DFT results

Formula & Space group & Theory & Remark & Energy of mixing from ScNi4Au and ScPt4Au in the F-43m structure [meV/atom] \\
\hline
ScNi3PtAu & R3m & LDA & doubtful: it includes the strain energy of another functional's geometry & -40.59 \\